DFT results

| Compound | Functional | ρ_calc [g cm⁻³] | Energy relative to competing phases [meV per atom] | Cohesion energy [eV atom⁻¹] | expt. |
|---|---|---|---|---|---|
| orthorhombic Ta3N5 | r2SCAN | 9.95 | -114 | 7.25 | density 9.85 g/cm³ |